Simulation summary

Formula	Symmetry	Case	Functional	¹⁷O principal hyperfine coupling constant (smallest in magnitude) [MHz]	¹⁷O A-tensor eigenvalue of intermediate magnitude [MHz]	Principal component of A(¹⁷O) with the largest absolute value [MHz]	A<sub>iso</sub>^core(¹⁷O) [MHz]
monoclinic HfO2	P21/c	Mn on Hf's site, charge 0, spin 3/2, about C1 symmetry, nucleus: O with 1 Mn at 1.93 Å and 2 Hf at 2.14 to 2.19 Å, 1.93 Å from the atom with the most spin	hybrid DFT (HSE06)	-1.17	-4.03	12.3	-1.39